Simulation summary

Crystal & Space group & Case & Theory & Solution energy of Zr relative to its pure element [eV] & Zr solution enthalpy at saturation [eV] & Zr-induced volume change per dopant atom [Å³] \\
\hline
Sc₃Si₅ & P-62m & dilute limit of Zr doping & r2SCAN & -1.67 & 0.30 & -1.1 \\
PdCo₃ & P6₃/mmc & dilute limit of Zr doping & r2SCAN & -0.31 & 3.35 & 10.9 \\